Calculations on La3Si2O (C2/c) with DFT (r2SCAN) yield a density of 5.35 g/cm³, an energy above competing phases of 84 meV/atom, a cohesive energy of 5.50 eV/atom and a states at Fermi level of 0.55 per eV per atom. With r2SCAN, against HSE06's band edges, we obtain for a fluorine interstitial defect in Ag6SiO4(SO4) (I4_1/amd) a defect's acceptor level, above the valence-band top of 0.04 eV and a defect's deepest level, from the nearer band edge of 0.04 eV. With DFT (r2SCAN), we obtain for the (112) surface of CaLaCu4 (Immm) a work function of 2.9 eV. With rev-vdW-DF2, we obtain for rhombohedral Bi (R-3m) a net moment of 0.0 μB/atom. Calculations on Sr2Ca2NF5 (Immm) with r2SCAN+rVV10 yield a density of 3.73 g/cm³, an energy above competing phases of 71 meV/atom and a cohesive energy of 5.18 eV/atom. With derived from a search for surface states (r2SCAN), we obtain for Ag3PSe4 (Pmn2_1) a share of the crystal's semilocal gap that the face keeps of 88 %. With DFT (r2SCAN), we obtain for La2HgO2S2 (P42/nmc) an energy of formation of -2.5 eV/atom. Calculations on K2SnSe3 (P-1) with hybrid DFT (HSE06) yield an energy of formation of -1.0 eV/atom. With DFT (r2SCAN), we obtain for Ba2PdO4 (Pbam) a net moment of 0.0 μB/atom. With DFT (r2SCAN), we obtain for Pt3Bi2S2 (I2_13) a calculated band gap of 0.0 eV. Calculations on the (11-22) surface of Zr5Sn3O (P63/mcm) with DFT (r2SCAN) yield a surface energy of 1.4 J/m2. Calculations on the (121) MgCdSn2P4 surface (I-4) with r2SCAN+rVV10 yield a surface energy of 0.9 J/m2. With r2SCAN+rVV10, we obtain for Tb2Pt6Al (C2/m) (remark: 4f moments left out) a net moment of 0.0 μB/atom. With DFT (PBEsol), we obtain for the (011) surface of Hf4AlC2 (Cmcm) a surface energy of 2.3 J/m2. With r2SCAN+U, we obtain for a neutral iron vacancy in olivine MgFeSiO4 (Fe-rich regime) a defect formation energy of 2.0 eV. With DFT (r2SCAN), we obtain for K5BrCl4 (R-3m) a shear modulus of 10 GPa and a Young's modulus of 26 GPa. With DFT (r2SCAN), we obtain for Bi3InO6 (R-3) a bulk modulus of 69 GPa. With derived from HSE06, and from the study of self-trapping (r2SCAN, with the carrier's self-interaction removed), with any spin-orbit correction, we obtain for KSnO2 (P-1) a calculated band gap, with any spin-orbit shift, less the depth of the self-trapped electron's level of 1.64 eV. Calculations on Bi2Sn2Te5 (P-3m1) with hybrid DFT (HSE06) yield a calculated band gap of 0.6 eV. Calculations on Bi12FeTa3O28 (P1) with DFT (r2SCAN) yield a shear modulus of 54 GPa and a Young's modulus of 138 GPa. Calculations on Nb32CN39 (I4/m) (nonmagnetic calculation) with DFT (r2SCAN) yield an energy of formation of -1.2 eV/atom. With DFT (r2SCAN), we obtain for Cd2TiO4 (Fd-3m) an energy of formation of -2.1 eV/atom. With hybrid DFT (HSE06), we obtain for Ag2InGaS4 (I-4) a calculated band gap of 1.9 eV. With HSE06, as a correction to r2SCAN+rVV10, we obtain for the (11-20) AlSiTe surface (R-3m) an ionisation energy by HSE06 of 5.10 eV and an electron affinity by HSE06 of 3.82 eV. With r2SCAN+rVV10, we obtain for V5Ge3 (I4/mcm) an energy of formation of -0.4 eV/atom. As measured, it has a formation enthalpy of -331.8 kJ/mol (tetragonal, 298 K). With hybrid DFT (HSE06), we obtain for CaPbTeO6 (P312) a calculated band gap of 3.4 eV. Calculations on the (101) PdZn4 surface (I4/m) with DFT (r2SCAN) yield a work function of 4.3 eV. With r2SCANh, we obtain for Cu8Ga7SbO16 (C2/m) a calculated band gap of 2.2 eV. With DFT (r2SCAN), we obtain for quartz-type BAsO4 (P3_121) a shear modulus of 66 GPa and a Young's modulus of 157 GPa. Calculations on the (0001) InAl3Te4 surface (P6_3mc) with DFT (r2SCAN) yield a surface energy of 0.0 J/m2. With r2SCAN+U+rVV10, we obtain for the (110) MgMo2O4 surface (Fd-3m) (against: GaAs) (remark: from the mean of two faces 0.9 eV apart; about 0.6 eV less on a face of like energy) a barrier for electrons from GaAs without a hybrid of 2.58 eV. Calculations on Hf8C3N5 (I4/mmm) with DFT (r2SCAN) yield a calculated band gap of 0.0 eV.